According to r²SCAN+U, CoU2O6 [P321] has a maximum phonon frequency of 738 cm⁻¹, a first moment of the normalized phonon density of states of 297 cm⁻¹, a Debye temperature from the mean phonon frequency of 570 K, a maximum phonon gap width Δω_max of 101 cm⁻¹, an energy of zero-point lattice vibrations of 55.3 meV atom⁻¹ and a c_v at 298 K of 0.294 kJ/(kg K).
According to r2SCAN, Sm2O2(CN2) [P-3m1] has a maximum phonon frequency of 2215 cm⁻¹, a highest LO phonon frequency at Γ of 2215 cm⁻¹, a first moment of the normalized phonon density of states of 443 cm⁻¹, a Debye temperature from the mean phonon frequency of 849 K, a maximum phonon gap width Δω_max of 717 cm⁻¹ and an energy of zero-point lattice vibrations of 82.3 meV atom⁻¹.
According to r2SCAN, RbTlO2 [R-3m] has a maximum phonon frequency of 436 cm⁻¹, a highest LO phonon frequency at Γ of 430 cm⁻¹, a first moment of the normalized phonon density of states of 210 cm⁻¹, a Debye temperature from the mean phonon frequency of 403 K, a maximum phonon gap width Δω_max of 39 cm⁻¹ and an energy of zero-point lattice vibrations of 39.1 meV atom⁻¹.
According to r2SCAN, Ti2ZnC MAX phase has a maximum phonon frequency of 682 cm⁻¹, a first moment of the normalized phonon density of states of 312 cm⁻¹, a Debye temperature from the mean phonon frequency of 598 K, a maximum phonon gap width Δω_max of 188 cm⁻¹, an energy of zero-point lattice vibrations of 57.9 meV atom⁻¹ and a c_v at 298 K of 0.464 kJ/(kg K).
Measurements on NaCl (Fm-3m) find a zone-centre LO phonon of 264 cm⁻¹ (NaCl structure, 80 K, inelastic neutron scattering) and a Debye temperature of 281 K (representative value). At the r2SCAN level, rock-salt NaCl shows a maximum phonon frequency of 262 cm⁻¹, a highest LO phonon frequency at Γ of 262 cm⁻¹, a first moment of the normalized phonon density of states of 149 cm⁻¹, a Debye temperature from the mean phonon frequency of 286 K, a maximum phonon gap width Δω_max of 0 cm⁻¹ and an energy of zero-point lattice vibrations of 27.7 meV atom⁻¹.
According to r2SCAN, RbTmO2 [R-3m] has a maximum phonon frequency of 525 cm⁻¹, a highest LO phonon frequency at Γ of 509 cm⁻¹, a first moment of the normalized phonon density of states of 246 cm⁻¹, a Debye temperature from the mean phonon frequency of 472 K, a maximum phonon gap width Δω_max of 39 cm⁻¹ and an energy of zero-point lattice vibrations of 45.7 meV atom⁻¹.
According to r²SCAN+U, CoPd2F9 [C2] (remark: has imaginary modes; may be too low, without LO-TO splitting) has a maximum phonon frequency of 598 cm⁻¹.
According to r²SCAN+U, BaCo3O6 [C2/m] has a maximum phonon frequency of 673 cm⁻¹, a highest LO phonon frequency at Γ of 672 cm⁻¹, a first moment of the normalized phonon density of states of 415 cm⁻¹, a Debye temperature from the mean phonon frequency of 797 K, a maximum phonon gap width Δω_max of 0 cm⁻¹ and an energy of zero-point lattice vibrations of 77.3 meV atom⁻¹.
According to r2SCAN, Sr4CaF10 [I4/m] has a maximum phonon frequency of 405 cm⁻¹, a highest LO phonon frequency at Γ of 405 cm⁻¹, a first moment of the normalized phonon density of states of 224 cm⁻¹, a Debye temperature from the mean phonon frequency of 429 K, a maximum phonon gap width Δω_max of 0 cm⁻¹ and an energy of zero-point lattice vibrations of 41.6 meV atom⁻¹.
According to r²SCAN+rVV10, BaYCuSe3 [Cmcm] has a maximum phonon frequency of 244 cm⁻¹, a highest LO phonon frequency at Γ of 244 cm⁻¹, a first moment of the normalized phonon density of states of 127 cm⁻¹, a Debye temperature from the mean phonon frequency of 244 K, a maximum phonon gap width Δω_max of 0 cm⁻¹ and an energy of zero-point lattice vibrations of 23.7 meV atom⁻¹.
According to r²SCAN+rVV10, La4N2Te2Se [C2/m] has a maximum phonon frequency of 568 cm⁻¹, a highest LO phonon frequency at Γ of 568 cm⁻¹, a first moment of the normalized phonon density of states of 177 cm⁻¹, a Debye temperature from the mean phonon frequency of 340 K, a maximum phonon gap width Δω_max of 100 cm⁻¹ and an energy of zero-point lattice vibrations of 32.9 meV atom⁻¹.
According to r²SCAN+rVV10, Mn2PS6 [P-31m] (remark: may be too low, without LO-TO splitting) has a maximum phonon frequency of 434 cm⁻¹.
At the r²SCAN+rVV10 level, C8H8Cl2CoN4 [I4_122] shows a maximum phonon frequency of 3226 cm⁻¹, a first moment of the normalized phonon density of states of 1032 cm⁻¹, a Debye temperature from the mean phonon frequency of 1979 K, a maximum phonon gap width Δω_max of 1575 cm⁻¹, an energy of zero-point lattice vibrations of 191.9 meV atom⁻¹ and a c_v at 298 K of 0.831 kJ/(kg K).
According to r2SCAN, BaSb2B4O12 [C2/c] has a maximum phonon frequency of 1469 cm⁻¹, a highest LO phonon frequency at Γ of 1463 cm⁻¹, a first moment of the normalized phonon density of states of 551 cm⁻¹, a Debye temperature from the mean phonon frequency of 1057 K, a maximum phonon gap width Δω_max of 167 cm⁻¹ and an energy of zero-point lattice vibrations of 102.5 meV atom⁻¹.
At the r2SCAN level, Rh2CoSn [I4/mmm] shows a maximum phonon frequency of 235 cm⁻¹, a first moment of the normalized phonon density of states of 158 cm⁻¹, a Debye temperature from the mean phonon frequency of 302 K, a maximum phonon gap width Δω_max of 0 cm⁻¹, an energy of zero-point lattice vibrations of 29.3 meV atom⁻¹ and a c_v at 298 K of 0.247 kJ/(kg K).
At the r2SCAN level, Ca2Pd3O8 [C2/m] shows a maximum phonon frequency of 666 cm⁻¹, a highest LO phonon frequency at Γ of 666 cm⁻¹, a first moment of the normalized phonon density of states of 378 cm⁻¹, a Debye temperature from the mean phonon frequency of 725 K, a maximum phonon gap width Δω_max of 18 cm⁻¹ and an energy of zero-point lattice vibrations of 70.3 meV atom⁻¹.
At the r2SCAN level, beta-strontium hafnium sulfide shows a maximum phonon frequency of 421 cm⁻¹, a first moment of the normalized phonon density of states of 180 cm⁻¹, a Debye temperature from the mean phonon frequency of 345 K, a maximum phonon gap width Δω_max of 60 cm⁻¹, an energy of zero-point lattice vibrations of 33.5 meV atom⁻¹ and a c_v at 298 K of 0.319 kJ/(kg K).
At the r²SCAN+U level, SrLaCrO4 [I4mm] shows a maximum phonon frequency of 788 cm⁻¹, a highest LO phonon frequency at Γ of 725 cm⁻¹, a first moment of the normalized phonon density of states of 308 cm⁻¹, a Debye temperature from the mean phonon frequency of 590 K, a maximum phonon gap width Δω_max of 29 cm⁻¹ and an energy of zero-point lattice vibrations of 57.2 meV atom⁻¹.
At the r²SCAN+U level, LuMoO4 [C2/c] shows a maximum phonon frequency of 840 cm⁻¹, a highest LO phonon frequency at Γ of 822 cm⁻¹, a first moment of the normalized phonon density of states of 363 cm⁻¹, a Debye temperature from the mean phonon frequency of 696 K, a maximum phonon gap width Δω_max of 14 cm⁻¹ and an energy of zero-point lattice vibrations of 67.5 meV atom⁻¹.
According to r2SCAN, CuMgPu2O8 [Cmmm] (remark: has imaginary modes; may be too low, without LO-TO splitting) has a maximum phonon frequency of 741 cm⁻¹.
According to r2SCAN, Cd4ZnO5 [R3m] (remark: may be too low, without LO-TO splitting) has a maximum phonon frequency of 554 cm⁻¹.
At the r2SCAN level, Zr2O(AsO4)2 [C2/m] shows a maximum phonon frequency of 1022 cm⁻¹, a highest LO phonon frequency at Γ of 1018 cm⁻¹, a first moment of the normalized phonon density of states of 404 cm⁻¹, a Debye temperature from the mean phonon frequency of 775 K, a maximum phonon gap width Δω_max of 97 cm⁻¹ and an energy of zero-point lattice vibrations of 75.1 meV atom⁻¹.
According to r2SCAN, Na2U2SiO8F2 [I4_1/amd] has a maximum phonon frequency of 1057 cm⁻¹, a first moment of the normalized phonon density of states of 345 cm⁻¹, a Debye temperature from the mean phonon frequency of 661 K, a maximum phonon gap width Δω_max of 123 cm⁻¹, an energy of zero-point lattice vibrations of 64.1 meV atom⁻¹ and a c_v at 298 K of 0.405 kJ/(kg K).
At the r²SCAN+U level, Mg2Ni2Ta2O9 [P-3c1] shows a maximum phonon frequency of 811 cm⁻¹, a first moment of the normalized phonon density of states of 375 cm⁻¹, a Debye temperature from the mean phonon frequency of 719 K, a maximum phonon gap width Δω_max of 8 cm⁻¹, an energy of zero-point lattice vibrations of 69.7 meV atom⁻¹ and a c_v at 298 K of 0.418 kJ/(kg K).